| compound | case | functional | remark | result |
|---|---|---|---|---|
| bare (100)-oriented silicon surface with asymmetric dimers in a primitive (2×2) pattern | surface Si atom (bonded to 3 Si, and to C of the adsorbate; 0.4 Å below the adsorbate-free surface's top heavy atom) beside intact adsorbed acetic acid, areal coverage of 0.85 per square nanometer | HSE06 ΔSCF on r2SCAN+rVV10 geometries | - | Si 2p3/2 core ionization energy (relative to the vacuum level of the surface with no adsorbate, calibrated using one experimental peak) 104.20 eV; ΔBE(Si 2p3/2) vs. the substrate peak -0.09 eV |
| bare NiSi (010) substrate (Pnma axes, b < a, c) | Si atom (in SiH2; bonded to 2 H, and to 2 Si of the surface) of reacted SiH2I2 (split into SiH2 (on Ni and Si), I (on Ni) and I (on Si)), areal coverage of 0.89 per square nanometer | r2SCAN ΔSCF on r2SCAN+rVV10 geometries | its lab check passed, but had no case like this; the thin slab distorts; the surface is metastable, as it has a lower form; other products may be lower | silicon 2p3/2 electron binding energy below the Fermi level after calibration against a single experimental peak 99.58 eV; ΔBE(Si 2p3/2) vs. the substrate peak 0.01 eV; initial-state part of BE(Si 2p3/2) − BE(substrate Si 2p3/2) -0.22 eV; ΔBE_final(Si 2p3/2) vs. substrate peak 0.23 eV |
| pristine β-Si$_3$N$_4$(10-10) | surface Si atom (bonded to 3 N, and to Cl of the adsorbate; 0.4 Å above the adsorbate-free surface's top heavy atom) beside reacted AlMe2Cl (split into CH3Al (on N), CH3 (on Si) and Cl (on Si)), areal coverage of 0.76 per square nanometer | HSE06 ΔSCF on r2SCAN+rVV10 geometries | its lab check passed, but had no case like this; other products may be lower | Si 2p3/2 core ionization energy (relative to the vacuum level of the surface with no adsorbate, calibrated using one experimental peak) 108.43 eV; ΔBE(Si 2p3/2) vs. the substrate peak 0.99 eV |
| a-SiO$_2$ (4.1 OH/nm²) | Si atom (in C7H18NSi, which has no bond to the surface; bonded to N and 3 C) of reacted trimethyl(pyrrolidino)silane (turned into C7H18NSi (with H from the slab, with no bond to the surface)), areal coverage of 0.69 per square nanometer | HSE06 ΔSCF on r2SCAN+rVV10 geometries | its lab check passed, but had no case like this; one small patch, and a learned potential made the glass; the surface is metastable, as it has a lower form; other products may be lower | Si 2p3/2 core ionization energy (relative to the vacuum level of the surface with no adsorbate, calibrated using one experimental peak) 107.08 eV; ΔBE(Si 2p3/2) vs. the substrate peak -1.83 eV |
| (111)-oriented CoSi$_2$ with a bare surface ending in the atomic planes Si, Co, Si | surface Si atom (bonded to 3 Co and 3 Si, and to C of the adsorbate; 0.1 Å below the adsorbate-free surface's top heavy atom) beside intact adsorbed Pt(MeCp)Me3, areal coverage of 0.91 per square nanometer | RPBE ΔSCF on r2SCAN+rVV10 geometries | its lab check passed, but had no case like this | silicon 2p3/2 electron binding energy below the Fermi level after calibration against a single experimental peak 99.25 eV; ΔBE(Si 2p3/2) vs. the substrate peak -0.24 eV |